When orthorhombic BaCl2 (001) deposited on orthorhombic BaSi2O5 (100) is calculated with r2SCAN+rVV10, the ideal work of separation is 0.838 J/m^2, the minimum distance across the interface d_min is 2.66 Å and the dipole potential step across the interface is 1.26 eV.